Simulation summary

optB86b-vdW run on AbC BcA stacking configuration of the parallel SnSe2-on-ZrSe2 bilayer, stacking listed bottom to top, anions in uppercase, layers strained to a common in-plane lattice constant (remark: not checked against measurements) finished: Δφ (electrostatic potential in vacuum, above minus below) = -92.3 mV, in-plane rigid-layer mode frequency = 11.5 cm^-1, ω_LBM (rigid layers) = 28.9 cm^-1
HSE06-D3(BJ) on r2SCAN+rVV10 geometries run on a parallel bilayer of InSe in AbbA BccB stacking, at -1% biaxial strain, sites lettered from the bottom, anions in capitals (remark: not checked against measurements) finished: Δφ (electrostatic potential in vacuum, above minus below) = -3.4 mV
HSE06-D3(BJ) on r2SCAN+rVV10 geometries run on bilayer of PtSSe (S-Pt-Se from the bottom) on H-MoTe2 midway between AbA BaC and AbA CbA stacking, stacking listed bottom to top, anions in uppercase, layers strained to a common in-plane lattice constant (remark: not checked against measurements) finished: Δφ (electrostatic potential in vacuum, above minus below) = 551.7 mV
HSE06-D3(BJ) on r2SCAN+rVV10 geometries run on AbbA CaB stacking configuration of the parallel SnS2-on-GaS bilayer, stacking listed bottom to top, anions in uppercase, layers strained to a common in-plane lattice constant (remark: not checked against measurements) finished: Δφ (electrostatic potential in vacuum, above minus below) = 7.4 mV
HSE06-D3(BJ) on r2SCAN+rVV10 geometries run on AbA CaC AcA CbC stacking polytype of 4-layer WS2, stacking notation starts at the bottom, capitals mark anions (remark: not checked against measurements) finished: Δφ (electrostatic potential in vacuum, above minus below) = 0.0 mV, 2D sheet polarization normal to the plane (positive toward the top) = 0.000 pC/m
HSE06-D3(BJ) on r2SCAN+rVV10 geometries run on a bilayer of MoSSe (S-Mo-Se from the bottom) in AbA AbA stacking, sites lettered from the bottom, anions in capitals (remark: not checked against measurements) finished: Δφ (electrostatic potential in vacuum, above minus below) = 1527.5 mV
LDA run on stack of α-In2Se3-type In2S3 (fourfold side up), α-In2Se3-type In2S3 (fourfold side down) and α-In2Se3-type In2S3 (fourfold side down) (bottom to top) in AcBbA BcCaB CaAbC stacking, stacking notation starts at the bottom, capitals mark anions (remark: not checked against measurements; rough, as the gap is nearly or fully closed) finished: Δφ (electrostatic potential in vacuum, above minus below) = -1094.6 mV, 2D sheet polarization normal to the plane (positive toward the top) = -9.692 pC/m
HSE06-D3(BJ) on r2SCAN+rVV10 geometries run on a 5-layer stack of BN in Ab Ca Bc Ca Ac stacking, sites lettered from the bottom, anions in capitals (remark: not checked against measurements) finished: Δφ (electrostatic potential in vacuum, above minus below) = -113.4 mV, 2D sheet polarization normal to the plane (positive toward the top) = -1.004 pC/m
rev-vdW-DF2 in Quantum ESPRESSO on VASP's geometries run on two-layer WSe2/WSSe heterostack (bottom to top: WSe2, then S-W-Se, on sites AbA BaB), stacking listed bottom to top, anions in uppercase, layers strained to a common in-plane lattice constant (remark: not checked against measurements; a Janus layer's step is sensitive to this code's pseudopotentials) finished: Δφ (electrostatic potential in vacuum, above minus below) = 566.6 mV
rev-vdW-DF2 run on bilayer of WSSe (S-W-Se from the bottom) on MoSSe (Se-Mo-S from the bottom) in AbA CaC stacking, stacking listed bottom to top, anions in uppercase, layers strained to a common in-plane lattice constant (remark: not checked against measurements) finished: Δφ (electrostatic potential in vacuum, above minus below) = 92.7 mV, in-plane rigid-layer mode frequency = 18.8 cm^-1, ω_LBM (rigid layers) = 31.1 cm^-1
HSE06-D3(BJ) on r2SCAN+rVV10 geometries run on AbbA CbA-stacked antiparallel heterobilayer of CdBr2 on InSe, stacking listed bottom to top, anions in uppercase, layers strained to a common in-plane lattice constant (remark: not checked against measurements) finished: Δφ (electrostatic potential in vacuum, above minus below) = 72.7 mV
r2SCAN+rVV10 run on a bilayer of WSSe (S-W-Se from the bottom) in AbA BcB stacking, sites lettered from the bottom, anions in capitals (remark: not checked against measurements) finished: Δφ (electrostatic potential in vacuum, above minus below) = 1312.9 mV, interlayer electron transfer (bottom to top) = 3.73 ×10¹² cm⁻²
HSE06-D3(BJ) on r2SCAN+rVV10 geometries run on 180°-twisted heterobilayer of PtS2 atop HfS2 with the stacking sequence AbC AcB, stacking listed bottom to top, anions in uppercase, layers strained to a common in-plane lattice constant (remark: not checked against measurements) finished: Δφ (electrostatic potential in vacuum, above minus below) = -40.5 mV
HSE06-D3(BJ) on r2SCAN+rVV10 geometries run on antiparallel bilayer of boron phosphide on MoS2 midway between AbA Ba and AbA Cb stacking, stacking listed bottom to top, anions in uppercase, layers strained to a common in-plane lattice constant (remark: not checked against measurements) finished: Δφ (electrostatic potential in vacuum, above minus below) = 150.0 mV
HSE06-D3(BJ) on r2SCAN+rVV10 geometries run on single MoSe2 layer on BcB sites between two WSe2 layers on AbA sites, stacking listed bottom to top, anions in uppercase, layers strained to a common in-plane lattice constant (remark: not checked against measurements) finished: Δφ (electrostatic potential in vacuum, above minus below) = 0.0 mV, 2D sheet polarization normal to the plane (positive toward the top) = 0.000 pC/m
rev-vdW-DF2 run on a parallel bilayer of GaS on H-MoTe2 midway between AbA BccB and AbA CaaC stacking, sites lettered from the bottom, anions in capitals, strained to a common lattice (remark: not checked against measurements) finished: Δφ (electrostatic potential in vacuum, above minus below) = 7.9 mV
HSE06-D3(BJ) on r2SCAN+rVV10 geometries run on a parallel bilayer of H-MoTe2 in AbA BcB stacking, sites lettered from the bottom, anions in capitals (remark: not checked against measurements) finished: Δφ (electrostatic potential in vacuum, above minus below) = -51.1 mV
rev-vdW-DF2 run on an antiparallel bilayer of SnS2 on H-MoTe2 in AbA CbA stacking, sites lettered from the bottom, anions in capitals, strained to a common lattice (remark: not checked against measurements) finished: Δφ (electrostatic potential in vacuum, above minus below) = -252.7 mV, in-plane rigid-layer mode frequency = 18.6 cm^-1, ω_LBM (rigid layers) = 28.6 cm^-1
optB86b-vdW run on antiparallel bilayer of WSi2N4 on MoSi2N4 in AbBcBbA CbBaBbC stacking, stacking listed bottom to top, anions in uppercase, layers strained to a common in-plane lattice constant (remark: not checked against measurements) finished: Δφ (electrostatic potential in vacuum, above minus below) = 1.1 mV, in-plane rigid-layer mode frequency = 8.7 cm^-1, ω_LBM (rigid layers) = 28.4 cm^-1
HSE06-D3(BJ) on r2SCAN+rVV10 geometries run on 5-layer stack of MoS2 in AbA BcB CaC BcB AbA stacking, stacking notation starts at the bottom, capitals mark anions (remark: not checked against measurements) finished: Δφ (electrostatic potential in vacuum, above minus below) = 0.0 mV, 2D sheet polarization normal to the plane (positive toward the top) = 0.000 pC/m
rev-vdW-DF2 run on a bilayer of α-In2Se3 (fourfold side down) on α-In2Se3 (fourfold side up) in AcBbA BcCaB stacking, under a vertical pressure of 4 GPa, sites lettered from the bottom, anions in capitals (remark: not checked against measurements; a layer's own planes slip at some shifts, so it may keep its form only by symmetry) finished: Δφ (electrostatic potential in vacuum, above minus below) = -17.1 mV, in-plane rigid-layer mode frequency = 21.9 cm^-1, ω_LBM (rigid layers) = 37.8 cm^-1, atom-averaged electrostatic potential of the upper layer minus that of the lower layer = -15.2 mV
HSE06-D3(BJ) on r2SCAN+rVV10 geometries run on stack of MoS2, WS2 and WS2 (bottom to top) in AbA BcB AbA stacking, stacking listed bottom to top, anions in uppercase, layers strained to a common in-plane lattice constant (remark: not checked against measurements) finished: Δφ (electrostatic potential in vacuum, above minus below) = 23.0 mV, 2D sheet polarization normal to the plane (positive toward the top) = 0.204 pC/m
HSE06-D3(BJ) on r2SCAN+rVV10 geometries run on AbC BcA stacking configuration of the parallel PtSe2-on-HfSe2 bilayer, stacking listed bottom to top, anions in uppercase, layers strained to a common in-plane lattice constant (remark: not checked against measurements) finished: Δφ (electrostatic potential in vacuum, above minus below) = -37.7 mV
optB86b-vdW run on a bilayer of H-MoSTe (Te-Mo-S from the bottom) on WSe2 in AbA BcB stacking, sites lettered from the bottom, anions in capitals, strained to a common lattice (remark: not checked against measurements) finished: Δφ (electrostatic potential in vacuum, above minus below) = -1412.0 mV, in-plane rigid-layer mode frequency = 14.3 cm^-1, ω_LBM (rigid layers) = 26.4 cm^-1